| compound | functional | remark | result |
|---|---|---|---|
| P adatom on Mo(110) | transition-state theory on PBEsol with r2SCAN+rVV10's prefactor | the same calculation in r2SCAN+rVV10 missed its lab check on barriers | per-path rate constant for hopping in the lowest-barrier direction at 25 °C 0.021 s⁻¹; per-path rate constant for hopping in the lowest-barrier direction at 100 °C 16 s⁻¹; per-path rate constant for hopping in the lowest-barrier direction at 250 °C 29000 s⁻¹; per-path rate constant for hopping in the lowest-barrier direction at 400 °C 1.9e+06 s⁻¹ |
| Mo adatom on Pt(111) | transition-state theory on r2SCAN+rVV10 | this method missed its lab check on barriers; the program warned about an electronic state | per-path rate constant for hopping in the lowest-barrier direction at 25 °C 890000 s⁻¹; per-path rate constant for hopping in the lowest-barrier direction at 100 °C 2.3e+07 s⁻¹; per-path rate constant for hopping in the lowest-barrier direction at 250 °C 9e+08 s⁻¹; per-path rate constant for hopping in the lowest-barrier direction at 400 °C 7e+09 s⁻¹ |
| single W atom adsorbed on the Ru(0001) surface at 1/4 ML S coverage | transition-state theory on r2SCAN+rVV10 | not checked against measurements; the added element's arrangement is assumed; the prefactor is assumed, and may be tenfold off | per-path rate constant for hopping in the lowest-barrier direction at 25 °C 2.1e-05 s⁻¹; per-path rate constant for hopping in the lowest-barrier direction at 100 °C 0.084 s⁻¹; per-path rate constant for hopping in the lowest-barrier direction at 250 °C 1200 s⁻¹; per-path rate constant for hopping in the lowest-barrier direction at 400 °C 250000 s⁻¹ |
| a single Ir adatom on Ti(0001) under 1.5% of biaxial tension | transition-state theory on r2SCAN+rVV10 with PBEsol's prefactor | not checked against measurements | per-path rate constant for hopping in the lowest-barrier direction at 25 °C 6.6e+08 s⁻¹; per-path rate constant for hopping in the lowest-barrier direction at 100 °C 3.4e+09 s⁻¹; per-path rate constant for hopping in the lowest-barrier direction at 250 °C 2.2e+10 s⁻¹; per-path rate constant for hopping in the lowest-barrier direction at 400 °C 6.2e+10 s⁻¹ |
| single Co adatom on monolayer h-BN | transition-state theory on r2SCAN+rVV10 | this method missed its lab check on barriers | per-path rate constant for hopping in the lowest-barrier direction at 25 °C 2.1e+10 s⁻¹; per-path rate constant for hopping in the lowest-barrier direction at 100 °C 6e+10 s⁻¹ |
| adsorbed Mo monomer on compressively strained Ir(111) (3%, biaxial) | transition-state theory on RPBE with r2SCAN+rVV10's prefactor | not checked against measurements | per-path rate constant for hopping in the lowest-barrier direction at 25 °C 69000 s⁻¹; per-path rate constant for hopping in the lowest-barrier direction at 100 °C 2.5e+06 s⁻¹; per-path rate constant for hopping in the lowest-barrier direction at 250 °C 1.4e+08 s⁻¹; per-path rate constant for hopping in the lowest-barrier direction at 400 °C 1.4e+09 s⁻¹ |
| single Cu adatom on W(110) with In in a quarter of its top layer | transition-state theory on RPBE with r2SCAN+rVV10's prefactor | not checked against measurements; the added element's arrangement is assumed | per-path rate constant for hopping in the lowest-barrier direction at 25 °C 8.6 s⁻¹; per-path rate constant for hopping in the lowest-barrier direction at 100 °C 1800 s⁻¹; per-path rate constant for hopping in the lowest-barrier direction at 250 °C 840000 s⁻¹; per-path rate constant for hopping in the lowest-barrier direction at 400 °C 2.5e+07 s⁻¹ |
| single Zn atom adsorbed on a two-monolayer pseudomorphic Zn film on Cu(111) | transition-state theory on PBEsol with r2SCAN+rVV10's prefactor | not checked against measurements; the added element's arrangement is assumed; only a scale, as the barrier is under 3 kT | per-path rate constant for hopping in the lowest-barrier direction at 25 °C 4.6e+11 s⁻¹; per-path rate constant for hopping in the lowest-barrier direction at 100 °C 5e+11 s⁻¹; per-path rate constant for hopping in the lowest-barrier direction at 250 °C 5.4e+11 s⁻¹; per-path rate constant for hopping in the lowest-barrier direction at 400 °C 5.7e+11 s⁻¹ |